Formula; Space group; Case; Theory; Remark; Result
ZnInGaO4 (indium gallium zinc oxide); R3m; point defect La_{Ga}, ordered model, q = 0, orientational average; PBEsol (partly with r2SCAN force constants) + T-matrix and Boltzmann transport; "the same calculation in r2SCAN missed its lab check; the real, disordered material conducts heat much less well"; "defect density required to reduce the lattice thermal conductivity by 10% at room temperature 2.1e+19 cm⁻³; defect density required to reduce the lattice thermal conductivity by 50% at room temperature 6.5e+20 cm⁻³"
breakdown of CCHC already adsorbed on ruthenium (10-15) into CHC* and adsorbed C; -; -; optB88-vdW//rev-vdW-DF2; the same calculation in rev-vdW-DF2 missed its lab check; forward activation barrier from the adsorbed reactant 0.97 eV
monoclinic zirconia; P21/c; (Si_{Zr}–O_{i}) defect complex, charge 0, at a 3-fold site of O, C1 symmetry, local vibrational mode: the highest of 2, mainly a stretch of O-O; HSE06 at r2SCAN's lattice; "its lab check passed, but had no case like this; the structure may be metastable in r2SCAN"; harmonic wavenumber ν̃ 1053 cm-1
quartz (silica); P3221; (P_{Si}–H_{i}) defect complex, charge 0, C1 symmetry, local vibrational mode: the highest of 6, mainly a stretch of P-H; r2SCAN; -; "anharmonic fundamental wavenumber without mode coupling 2359 cm-1; anharmonic wavenumber of the first overtone 4638 cm-1; ν_anh(0→1) with D replacing H 1709 cm-1; anharmonicity-corrected H/D isotopic wavenumber ratio 1.380; relative anharmonic correction to the harmonic frequency -3.4 %"
the transition state of the gas-phase oxygen transfer RhCl(PF3) + N2O → RhOCl(PF3) + N2; -; triplet path; ωB97X-D3(BJ); -; net spin population on the first reactant fragment 1.56
hydroxylated monoclinic HfO2(-111) surface (2.3 terminal OH/nm², 2.3 bridging OH/nm²); -; "C atom (in C7H9Ru; bonded to H, 2 C and Ru; one of 4 alike) of the adsorbed product of the step O-H* + Ru(EtCp)2 → O-Ru(EtCp)* + EtCpH, coverage 0.76 × 10¹⁴ cm⁻²"; r2SCAN on r2SCAN+rVV10 geometries; the product may have lower forms; "ground-state Bader charge of C -0.12 e; Bader charge of C with the core hole (hole charge included) -1.20 e; ΔN_Bader of the adsorbate (core-hole state minus ground state, overestimates charge transfer) 0.28; initial-state C 1s CLS range over like atoms (max − min) 0.19 eV"
aqueous-phase ligand exchange equilibrium [Al(H2O)6]³⁺ + C2H6O2 ⇄ [Al(C2H6O2)(H2O)5]³⁺ + H2O; -; ligand, in any protonation state: ethylene glycol; ωB97M-V/SMD//B3LYP-D4 with 12 explicit outer waters; "this method missed its lab check; the method's mean absolute error on like measurements is 1.8 log units"; "log10 of the complex formation constant at 25 °C -1.4; standard molar Gibbs energy of reaction at 25 °C 7.9 kJ/mol"
HfCl4 on a-Al2O3 with 7.2 F per nm²; -; coverage 0.90 per nm², reacted: split into HfCl3 (on F and O) and Cl (on Al), 1 Hf-Cl bond opened; ωB97M-V//r2SCAN+rVV10; "not checked against measurements; one small patch, and a learned potential made the glass; the surface is metastable, as it has a lower form; other products may be lower"; energy change on reactive adsorption of the gas-phase molecule (negative if exothermic) -1.95 eV